Computed values

Task: estimate the ωB97M-V//r²SCAN+rVV10 result for 2,2,6,6-tetramethyl-3,5-heptanedione (enol) adsorbed on β-Si3N4(0001) with 6.0 NH2 and 6.0 NH per nm² (coverage 0.67 per nm², intact) (remark: not checked against measurements).
Answer: Ead (negative values indicate attraction to the surface) -0.79 eV

Task: estimate the ωB97M-V//r²SCAN+rVV10 result for MeSH adsorbed on amorphous SiO2 with 4.1 Si-CH3 per nm² (coverage 0.69 per nm², intact) (remark: not checked against measurements; one small patch, and a learned potential made the glass).
Answer: Ead (negative values indicate attraction to the surface) -0.52 eV

Task: estimate the ωB97M-V//r²SCAN+rVV10 result for atomic N adsorbed on bare bixbyite Y2O3(111) (coverage 0.52 per nm²) (remark: not checked against measurements).
Answer: Ead (negative values indicate attraction to the surface) -1.83 eV and adsorption energy relative to ½ N2 3.18 eV

Task: estimate the rev-vdW-DF2//r²SCAN+rVV10 result for Al(tBu)3 adsorbed on hydroxylated α-Al2O3(0001), with 15.3 bridging OH per nm² (coverage 0.73 per nm², intact) (remark: not checked against measurements; a bond of the surface opens).
Answer: Ead (negative values indicate attraction to the surface) -0.73 eV

Task: estimate the HSE06-D3//r²SCAN+rVV10 result for HfCp2Me2 adsorbed on hydroxylated anatase TiO2(001), with 4.7 terminal OH per nm² (coverage 0.78 per nm², intact) (remark: not checked against measurements; the real surface's reconstruction is left out).
Answer: Ead (negative values indicate attraction to the surface) -1.06 eV

Task: estimate the ωB97M-V//r²SCAN+rVV10 result for BuSH adsorbed on bare Ge(100), with buckled dimers (p(2×2)) (coverage 0.78 per nm², intact) (remark: the same calculation in r2SCAN+rVV10 missed its lab check).
Answer: Ead (negative values indicate attraction to the surface) -1.39 eV

Task: estimate the RPA@PBEsol//r²SCAN+rVV10 result for NH3 adsorbate on Si(111) with a complete Si–Cl termination layer (coverage 0.87 per nm², intact) (remark: not checked against measurements).
Answer: Ead (negative values indicate attraction to the surface) -0.09 eV

Task: estimate the RPBE//rev-vdW-DF2 result for SiF4 adsorbed on Si-terminated tetragonal MoSi2(112) (remark: the same calculation in rev-vdW-DF2 missed its lab check).
Answer: adsorption energy, with more negative values meaning stronger binding 0.08 eV and E_form (ref. HF(g), SiH4(g), H2(g)) -4.56 eV

Q: What does ωB97M-V//r²SCAN+rVV10 give for atomic O adsorbed on amorphous InGaZnO4 with 6.9 OH per nm² (coverage 0.86 per nm²) (remark: not checked against measurements; one small patch, and a learned potential made the glass; the surface is metastable, as it has a lower form; a bond of the surface opens)?
A: The Ead (negative values indicate attraction to the surface) is -2.21 eV and the adsorption energy relative to ½ O2 is 0.46 eV.

Q: What does vdW-DF2 give for octafluorocyclobutane adsorbed on Ir(111), with a quarter layer of O in fcc hollows (2×2) (coverage 0.98 per nm², intact) (remark: not checked against measurements)?
A: The Ead (negative values indicate attraction to the surface) is -0.37 eV.

Task: estimate the optB88-vdW//rev-vdW-DF2 result for WH2Cp2 adsorbed on W(110) (remark: the same calculation in rev-vdW-DF2 missed its lab check; some starts fell apart, so it may be short-lived).
Answer: adsorption energy, with more negative values meaning stronger binding -4.80 eV and E_form (ref. W(s), CH4(g), H2(g)) 7.34 eV

Task: estimate the ωB97M-V//r²SCAN+rVV10 result for ZnCl2 on the clean wurtzite ZnO(10-10) surface (coverage 0.75 per nm², intact) (remark: not checked against measurements).
Answer: Ead (negative values indicate attraction to the surface) -2.95 eV

Q: What does ωB97M-V//r²SCAN+rVV10 give for atomic F adsorbed on AlN(10-10), with one NH2 on each top Al and one H on each top N (coverage 1.08 per nm²) (remark: not checked against measurements)?
A: The Ead (negative values indicate attraction to the surface) is -2.27 eV and the adsorption energy relative to ½ F2 is -1.45 eV.

Q: What does rev-vdW-DF2 give for HfCp2Me2 adsorbed on Ru(0001), with a full layer of H in fcc hollows (coverage 0.99 per nm², intact) (remark: not checked against measurements)?
A: The Ead (negative values indicate attraction to the surface) is -0.60 eV.

Task: estimate the r²SCAN+rVV10 result for MeNH2 adsorbed on amorphous HfO2 with 6.7 OH per nm² (coverage 0.84 per nm², intact) (remark: not checked against measurements; one small patch, and a learned potential made the glass).
Answer: Ead (negative values indicate attraction to the surface) -1.26 eV

Q: What does rev-vdW-DF2//r²SCAN+rVV10 give for Hf(OMe)4 adsorbed on bare Cu2O(111) (coverage 0.81 per nm², intact) (remark: not checked against measurements; counts from the monomer, though the vapour can be largely dimers)?
A: The Ead (negative values indicate attraction to the surface) is -2.91 eV.

Q: What does vdW-DF2 give for Hf(NEtMe)4 adsorbed on bare Mo(110) (coverage 0.65 per nm², intact) (remark: the same calculation in r2SCAN+rVV10 missed its lab check)?
A: The Ead (negative values indicate attraction to the surface) is -1.62 eV.

Q: What does RPBE//rev-vdW-DF2 give for the surface species SiCl3N(C(CH3)(NCH3))(CH3) on Si-terminated CoSi2(111) (remark: the same calculation in rev-vdW-DF2 missed its lab check; a lower, chelated state may have been missed)?
A: The adsorption energy, with more negative values meaning stronger binding is 1.33 eV and the ΔE_form against gas-phase CH4, NH3, SiH4, HCl and H2 is 4.27 eV.

Q: What does vdW-DF2 give for SiH(NMe2)3 adsorbed on bare Co(0001) (coverage 1.19 per nm², intact) (remark: the same calculation in r2SCAN+rVV10 missed its lab check; at best metastable, as a reacted form is lower in r2SCAN+rVV10)?
A: The Ead (negative values indicate attraction to the surface) is -0.82 eV.

Q: What does rev-vdW-DF2 give for CH3CHCH2 on Ni-terminated δ-Ni2Si(100), indexed with b < a < c (remark: this method missed its lab check)?
A: The adsorption energy, with more negative values meaning stronger binding is -1.38 eV and the formation energy relative to CH4(g) and H2(g) is 1.45 eV.

Q: What does r²SCAN+rVV10//rev-vdW-DF2 give for Al(C2H5)3 adsorbed on Al/Ni-terminated NiAl(110) precovered with 4.3 CO per nm² (0.94 nm² cell) (remark: the same calculation in rev-vdW-DF2 missed its lab check on clean surfaces; it may split as it lands)?
A: The adsorption energy, with more negative values meaning stronger binding is -1.42 eV and the change in E_ads with respect to the pristine surface (positive = less strongly bound) is -0.05 eV.

Q: What does RPA+rSE@PBEsol//r²SCAN+rVV10 give for SiH4 on the rutile SnO2 (110) surface, bare (coverage 0.78 per nm², intact) (remark: not checked against measurements; depends on the slab's thickness; at best metastable, as a reacted form is lower in r2SCAN+rVV10)?
A: The Ead (negative values indicate attraction to the surface) is -0.49 eV.

Task: estimate the rev-vdW-DF2 result for atomic O adsorbed on TiN(111), with a full layer of NH in the places of the next N (coverage 1.08 per nm²) (remark: not checked against measurements; an idealized termination; a bond of the surface opens).
Answer: Ead (negative values indicate attraction to the surface) -5.11 eV and adsorption energy relative to ½ O2 -2.02 eV

Task: estimate the rev-vdW-DF2 result for NHNH_ads on rhodium (111) (remark: this method missed its lab check).
Answer: adsorption energy, with more negative values meaning stronger binding -2.01 eV and formation energy relative to NH3(g) and H2(g) 1.23 eV